In4Sb3Se (space group No. 121), (1 0 1) surface plane by r2SCAN+rVV10 => E_surf 0.39 J/m2
Mg2Sn3O8 (space group No. 186) by r2SCANh (remark: without LO-TO splitting) => maximum zone-center phonon frequency (no LO-TO splitting) 689 1/cm
Cu2MgSiSeS3 (space group Pmn21) by r2SCAN+rVV10 with independent particles and HSE06's gap => Abbe value 13.7, variation of the optical absorption onset with polarisation 0.18 eV, independent-particle electronic dielectric constant 5.97, maximum theoretical power conversion efficiency (PCE) of a solar absorber layer 500 nm thick 4.3 %, linear absorption coefficient at a wavelength of 589 nm 0.00 per μm
NaLiCrO4 (space group No. 63) by r2SCAN+U => net magnetization 0.00 μ_B/atom
ThFe2Al10 (space group No. 63), (0 2 1) surface plane by r²SCAN => E_surf 1.43 J/m2
Y3Sb2Te (space group No. 164) by the Boltzmann equation for a metal (on r2SCAN's electron-phonon coupling, with PBEsol's spin-orbit correction) => electron MFP at 300 K (r²SCAN, incl. SOC correction if any) 12.1 nm, phonon-limited electrical resistivity at 300 K (r2SCAN, including any spin-orbit correction) 22.60 μΩ·cm, r2SCAN square-wire resistivity ρ (w = 8 nm, T = 300 K, any SOC correction included) 52.8 μΩ·cm, electron transport relaxation time τ_tr at 300 K (Drude model, r2SCAN, incl. any SOC correction) 15.9 fs, ρ_max/ρ_min over directions (r2SCAN, SOC-corrected where applicable) 1.26, minimum over directions of the phonon-limited resistivity ρ at 300 K (r2SCAN, with SOC correction if any) 21.02 μΩ·cm
SrSc2S4 (space group No. 62) by r²SCAN => κ_L along a at 300 K (BTE, r2SCAN) 2.77 W/mK, r2SCAN lattice thermal conductivity κ_L in the b direction at 300 K from the phonon Boltzmann equation 5.90 W/mK, κ_L along c at 300 K (r2SCAN-BTE) 2.71 W/mK, phonon MFP at 50% of cumulative κ_L at 300 K from the Boltzmann transport equation with r2SCAN 24.6 nm, direction-averaged phonon thermal conductivity of the isotopically pure crystal at 300 K from the Boltzmann transport equation with r2SCAN 3.82 W/mK, four-phonon contribution to the total scattering rate of heat-carrying phonons at 300 K (BTE, r2SCAN) 5.5 %
ZnSc4N3 (space group No. 194) by r²SCAN (remark: the magnetic order is undecided) => net magnetization 0.04 μ_B/atom
Tb5Rh2Te2 (space group No. 64), non-spin-polarized by r²SCAN => E_form -1.15 eV atom⁻¹
Sc3InS6 (space group No. 15), temperature: 900, bands: hse06, carriers: holes, doping: 19 by r2SCAN's bands fitted to HSE06's (with spin-orbit coupling) => E_g used (HSE06+SOC) 2.19 eV
perovskite Ti3AlN by GGA-PBEsol => V/N 13.6 A^3/atom
InAl2P3 (space group No. 36) by G0W0 with spin-orbit coupling => calculated band gap 2.76 eV
Sr2Ca(BO3)2 (space group No. 15) by r²SCAN => K_0 87 GPa
La2MgMnO6 (space group No. 14) by r2SCAN+U => G-modulus 90 GPa, elastic modulus (E) 227 GPa
Li3MgAu2 (space group No. 164) by r²SCAN => calculated band gap 0.00 eV
chalcopyrite CdSnAs2 (space group No. 122) by Boltzmann equation in r2SCAN+rVV10 (remark: without scattering by electrons) => κ_L,max/κ_L,min at 300 K (r2SCAN, BTE) 1.01, lowest directional κ_L at 300 K (r2SCAN, phonon BTE) 8.06 W/mK, average lattice thermal conductivity at 300 K from the Boltzmann transport equation with r2SCAN 8.11 W/mK; vs experimental value: thermal conductivity 4 W/(m K) (298 K)
Ni3Fe2(HPO3)4(SeO3)2·2H2O (space group P-1) by r2SCAN+U => G-modulus 24 GPa, elastic modulus (E) 63 GPa
PtGeSe (space group No. 29) by r2SCAN+rVV10 with the gap of HSE06, with independent particles => maximum refractive index over all polarization directions at a wavelength of 1550 nm 4.33
Ba4GaSn3 (space group No. 25) by r²SCAN => V/N 39.0 A^3/atom
PbPd3O6 (space group No. 65) by r²SCAN => K_0 179 GPa
WSeS (space group No. 164) by perturbation theory (r2SCAN) => ε_inf specified in the AMSET settings 11.1
Ta3WS8 (space group No. 44) by r2SCAN+rVV10 => net magnetization 0.00 μ_B/atom
Fe15GaGe4 (space group No. 123) by r2SCAN+DMFT at 600 K with a fixed double counting, paramagnetic, from the conductivity under 0.5 eV => plasma energy from the DMFT conductivity integrated up to 0.5 eV 4.34 eV
Sc3SbTe3 (space group No. 221), temperature: 300 by Boltzmann equation in r2SCAN => average frequency-normalised phonon linewidth at 300 K (Boltzmann transport, r2SCAN) 1.36 %, off-diagonal fraction κ_OD/κ_L at 300 K (BTE, r2SCAN) 2.74 %
GeTe2 (space group I-42d) by r²SCAN => E_form -0.04 eV atom⁻¹
ilmenite-type MgGeO3 (space group No. 148) by PBEsol, with HSE06's band energies => p-type weighted mobility μ_p(m_d*/m_0)^(3/2) 160 cm² V⁻¹ s⁻¹, ab-plane hole mobility μ_h for tetragonal, trigonal or hexagonal symmetry 7 cm² V⁻¹ s⁻¹
RbNTeO3F4 (space group No. 2) by HSE => calculated band gap 5.62 eV
zinc-blende BeSe by HSE => E_form -0.94 eV atom⁻¹
Ta8Ir (space group No. 139) by r2SCAN+rVV10 => mass per unit volume 17.48 g/cm3, decomposition energy ΔE_d (compound minus competing phases) 27 meV per atom, cohesive energy 8.47 eV atom⁻¹, density of states at the Fermi energy 0.84 per eV per atom
Tb3In5S12 (space group P21/m) by HSE (remark: 4f levels left out) => calculated lowest direct bandgap 2.52 eV, calculated band-gap energy (incl. SOC) 2.41 eV
Ti2GeN (space group No. 194) by r²SCAN => mass per unit volume 5.94 g/cm3, decomposition energy ΔE_d (compound minus competing phases) 24 meV per atom, cohesive energy 5.81 eV atom⁻¹, density of states at the Fermi energy 0.50 per eV per atom
Bi2WO6 (space group No. 12) by HSE => calculated band gap 3.32 eV